First-principles data

| compound | symmetry | theory | result |
|---|---|---|---|
| LaNi3Pt2 | P6/mmm | r2SCAN meta-GGA | unscreened Drude ħω_p 4.30 eV; minimum Drude plasma frequency over polarization directions 3.68 eV; Q<sub>LSP</sub> (−ε′/ε″) at 633 nm 0.27; solar absorptivity of the opaque material 37 %; fraction of daylight transmitted by a 10-nm-thick film 21 %; energy width ΔE of the hyperbolic window 0.00 eV |
| monoclinic Bi<sub>2</sub>PdAuO<sub>6</sub> | #14 | r2SCAN meta-GGA | C<sub>46</sub> 3.1 GPa |
| Lu2WO6 | P212121 | r2SCAN meta-GGA | n(O 2p) per atom summed over filled states 4.9; centroid of the occupied O 2p PDOS (E<sub>VBM</sub> = 0) -2.21 eV |
| hexagonal Ca<sub>3</sub>Pd<sub>2</sub>Ga<sub>3</sub>Ge | #189 | r2SCAN meta-GGA | lightness (L*) 79; a* 0.00; color parameter b* -4; CIELAB chroma C* 4 |
| FrCmTe4 | P4/nbm | r²SCAN+rVV10 | mean Bader basin volume V<sub>Bader</sub> of Fr 45.8 Å³; average QTAIM atomic volume of Cm 21.5 Å³; mean Bader basin volume V<sub>Bader</sub> of Te 39.7 Å³ |
| hexagonal Ti<sub>2</sub>IrPdAl<sub>2</sub> | #187 | r2SCAN meta-GGA | imaginary part of the dielectric constant due to interband transitions at 0.5 eV 92; imaginary part of the dielectric constant due to interband transitions at 0.75 eV 71; imaginary part of the dielectric constant due to interband transitions at 1 eV 42; imaginary part of the dielectric constant due to interband transitions at 1.25 eV 31; imaginary part of the dielectric constant due to interband transitions at 1.5 eV 26; imaginary part of the dielectric constant due to interband transitions at 2 eV 23 |
| orthorhombic TaRhAu<sub>2</sub> | #51 | r2SCAN meta-GGA | DOS at E<sub>F</sub> with SOC 0.30 per eV per atom |
| RbTl2AsBr6 | R-3 | HSE06 hybrid DFT | calculated band gap 3.63 eV |
| monoclinic La<sub>6</sub>As<sub>2</sub>PSe<sub>3</sub> | #12 | r²SCAN+rVV10 | imaginary part of the dielectric constant due to interband transitions at 3 eV 5.0; imaginary part of the dielectric constant due to interband transitions at 5 eV 7.8 |
| monoclinic La<sub>3</sub>Ga<sub>4</sub>Si<sub>4</sub> | #12 | r2SCAN meta-GGA | La 5d PDOS at E<sub>F</sub> (states/eV/La atom) 0.51; La 4f PDOS at E<sub>F</sub> (states/eV/La atom) 0.12; Ga 4s PDOS at E<sub>F</sub> (states/eV/Ga atom) 0.055; Ga 4p PDOS at E<sub>F</sub> (states/eV/Ga atom) 0.15; Si 3p PDOS at E<sub>F</sub> (states/eV/Si atom) 0.19 |
| tetragonal Zr<sub>4</sub>Cu<sub>3</sub> | #139 | r2SCAN meta-GGA | modulus of rigidity 46.6 GPa; E-modulus 123 GPa; Poisson's ratio (μ) 0.32; crystal density 7.25 g/cm^3; B 117 GPa; universal elastic anisotropy (A<sub>U</sub>) 0.51 |
| monoclinic Zr<sub>5</sub>S<sub>2</sub> | #15 | r2SCAN meta-GGA | reflectivity for light of wavelength 450 nm 54 %; reflectivity for light of wavelength 550 nm 56 %; reflectivity for light of wavelength 633 nm 57 %; reflectivity for light of wavelength 650 nm 57 % |